Simulation summary

Pt3Sn(111) on BaO-ended BaZrO3(001) (cubic perovskite structure) by r²SCAN+rVV10 => equilibrium interfacial distance d0 2.73 Å